Simulation summary

| crystal | space group | expt. | functional | remark | formation enthalpy [eV atom⁻¹] |
|---|---|---|---|---|---|
| Mg3Ti2Ru | P4/mmm | - | TM | - | -0.1 |
| tetragonal CdPbAs$_{2}$ | I$\bar{4}$2d, tetragonal | - | r²SCAN | - | -0.1 |
| Mg2Bi2S4IBr | Cm | - | GGA-PBEsol | - | -1.0 |
| beta-BaHfP$_{2}$O$_{8}$ | - | - | HSE | - | -3.1 |
| Sc2RuPd | Fm-3m | - | RPA@r2SCAN | - | -0.8 |
| trigonal RbNiPF$_{6}$ | P3, trigonal | - | r2SCAN+rVV10 | - | -2.4 |
| La3NbO7 | Cmcm | - | SCAN+rVV10 | - | -3.7 |
| hexagonal PtAg$_{3}$ | P6$_{3}$/mmc, hexagonal | - | PET-OMAD-S (machine-learned potential) | - | 0.0 |
| cubic Zr$_{3}$InN | Pm$\bar{3}$m, cubic | - | SCAN | - | -1.0 |
| tetragonal cadmium germanium nitride | I$\bar{4}$2d, tetragonal | - | HSE | - | 0.0 |
| orthorhombic Al$_{3}$GaN$_{2}$P$_{2}$ | Cmm2, orthorhombic | - | HSE | - | -0.7 |
| orthorhombic CuSi | Immm, orthorhombic | - | AM05 | - | 0.0 |
| HfMoSn | I4/mmm | - | r²SCAN | - | -0.2 |
| tetragonal MgZn$_{4}$Te$_{5}$ | I$\bar{4}$, tetragonal | - | LDA | doubtful: it includes the strain energy of another functional's geometry | -0.5 |
| BaMgNF | P4/nmm | - | GGA-PBEsol | - | -1.8 |
| cubic NbCd$_{3}$ | Pm$\bar{3}$m, cubic | - | GGA-PBEsol | - | 0.1 |
| tetragonal BaNi$_{2}$Si$_{2}$N | I4/mmm, tetragonal | - | HSE | - | -0.7 |
| tetragonal InGa$_{3}$P$_{2}$Bi$_{2}$ | P$\bar{4}$m2, tetragonal | - | HSE | doubtful: it includes the strain energy of another functional's geometry | -0.1 |
| AlB2-type TiB2 | P6/mmm | formation enthalpy = -293.3 kJ/mol | HSE | doubtful: it includes the strain energy of another functional's geometry | -1.2 |
| monoclinic PbSiGe$_{4}$ | Cc, monoclinic | - | SCAN | doubtful: it includes the strain energy of another functional's geometry | 0.1 |
| monoclinic Sr$_{2}$MnPbTe$_{4}$ | P2/m, monoclinic | - | optB88-vdW | doubtful: it includes the strain energy of another functional's geometry | -1.0 |
| monoclinic NaCu$_{2}$Ag$_{3}$Cl$_{6}$ | C2, monoclinic | - | LDA | doubtful: it includes the strain energy of another functional's geometry | -0.7 |
| monoclinic Li$_{2}$ZnThTe$_{4}$ | P2/m, monoclinic | - | r2SCAN+SOC | - | -1.0 |
| trigonal lithium aluminum telluride | P$\bar{3}$m1, trigonal | - | r2SCAN+D3(BJ) | - | -0.7 |
| triclinic In$_{2}$Al$_{3}$GaP$_{6}$ | P1, triclinic | - | LDA | doubtful: it includes the strain energy of another functional's geometry | -0.4 |
| orthorhombic TaGe | Pnma, orthorhombic | - | WC | doubtful: it includes the strain energy of another functional's geometry | -0.1 |
| Pb4S2SeTe | P4mm | - | SCAN+rVV10 | - | -0.5 |
| tetragonal LaZr$_{2}$Ir$_{2}$ | I4/mmm, tetragonal | - | GGA-PBEsol | - | -0.7 |
| monoclinic indium(III) sulfide | C2/m, monoclinic | In2S3 (I41/amd): formation enthalpy = -355.6 kJ/mol (298 K) | LDA | doubtful: it includes the strain energy of another functional's geometry | -0.6 |
| CaZnSi2N4 | I-4 | - | GGA-PBEsol | - | -1.1 |
| Ga4PAs2Sb | R3m | - | LDA | - | -0.3 |
| orthorhombic InBPSb | Pmm2, orthorhombic | - | GGA-PBEsol | - | 0.0 |